DFT results

HSE06 ΔSCF on r2SCAN geometries gives Si on La's site next to interstitial H in hexagonal La2O3 (P-3m1) (charge +2, atom: O with 5 La at 2.40 to 2.79 Å, 3.7 Å from the defect) (remark: such values missed their lab check) an O 1s core-level shift relative to the same site in the perfect crystal of -0.10 eV and an O 1s BE shift referenced to the mean over O sites in the pristine host of -0.36 eV.